| compound | method | remark | reaction enthalpy at 298 K [kJ/mol] |
|---|---|---|---|
| the gas-phase abstraction SiH2Cl2 + CH3 → SiH2Cl + CH3Cl | PBE0-D3(BJ)//ωB97X-D3(BJ) | - | 102.4 |
| gas-phase reaction SbMe3 + H2O → SbMe2(OH) + CH4 | ωB97M(2)//PBE0-D3(BJ) | not checked against measurements | -44.9 |